Computed values

hydroxylated (0001) slab of hexagonal La<sub>2</sub>O<sub>3</sub> (OH coverage: 10.0 nm⁻²), C atom (in C2H3O2; bonded to 3 H and C) of reacted acetic acid (split into C2H3O2 (on La) and H (on O)), at a coverage of 0.83/nm²
functional: r²SCAN ΔSCF on r²SCAN+rVV10 geometries
remark: not checked against measurements; one of several forms of this termination; the surface is metastable, as it has a lower form; other products may be lower
initial-state contribution to the C 1s core-level shift relative to C bonded to 3 H and C in gas-phase AcOH: -0.92 eV

(2×2) phase of fcc-site O on Ir(111) at 1/4 ML coverage, C atom (bonded to 3 H and Al; one of 2 alike) of intact adsorbed AlMe2(OiPr), at a coverage of 0.98/nm²
functional: r²SCAN ΔSCF on r²SCAN+rVV10 geometries
remark: not checked against measurements; at best metastable, as a reacted form is lower
initial-state part of the C 1s shift (relative to C bonded to 3 H and Al in gaseous AlMe2(OiPr), after adding the adsorbate-free surface's work function): 0.16 eV

monoclinic HfO<sub>2</sub>(001) after amination, with bridge-bonded NH<sub>2</sub> at 3.8 nm⁻² and bridge-bonded OH at 3.8 nm⁻², C atom (bonded to H and 2 C; one of 3 alike) of intact adsorbed pyridine, at a coverage of 0.95/nm²
functional: r²SCAN ΔSCF on r²SCAN+rVV10 geometries
remark: not checked against measurements; the surface is metastable, as it has a lower form
initial-state part of the C 1s shift (relative to C bonded to H and 2 C in gaseous pyridine, a mean over 3 such atoms): 0.63 eV

α-Al<sub>2</sub>O<sub>3</sub> in R-3c, C<sub>Al</sub>-Ge<sub>Al</sub> associate, charge 0, atom: C with 3 O at 1.50 to 1.51 Å and 1 Al at 2.10 Å, part of the defect
functional: r²SCAN ΔSCF
remark: such values missed their lab check
C 1s BE shift due to initial-state effects, relative to the C-on-Al defect at q = +1: -4.34 eV